Simulation summary

rhombohedral ordered In0.5Ga0.5P0.5As0.5 (R3m, No. 160), (0001) in-plane biaxial strain of -2.4%
functional: LDA
lowest optical-branch frequency at the BZ center (negative for an imaginary mode): 50.74 cm⁻¹

orthorhombic ordered Na0.5Li0.5AlO2 (C2221, No. 20)
functional: MACE-MPA-0 (machine-learned potential)
lowest optical-branch frequency at the BZ center (negative for an imaginary mode): 86.97 cm⁻¹